Calculated properties

Crystal, Case, Functional, Remark, Result
GaAs, "B(Ga)–O(As), charge 0, spin 1/2, about C3v symmetry, nucleus: B with 3 As at 2.06 Å, part of the defect and with the most spin", hybrid DFT (HSE06), this charge is never the stable one; in a test radical the isotropic part was over 25% off the all-electron value, smallest-magnitude principal value of the ¹¹B hyperfine tensor 85.4 MHz; middle ¹¹B hyperfine tensor eigenvalue (ordered by magnitude) 85.4 MHz; largest-magnitude principal value of the ¹¹B hyperfine tensor 180 MHz; core-polarization correction to the ¹¹B Fermi-contact hyperfine coupling -44.3 MHz
dissociation of adsorbed Si(CH3)(CHCH2) into adsorbed SiCHCH2 and CH3 on Al/Cu-terminated η2-CuAl(001) (axis setting b < c < a), -, RPBE//rev-vdW-DF2, -, "forward barrier Ea,fwd, referenced to the adsorbed reactant 1.12 eV"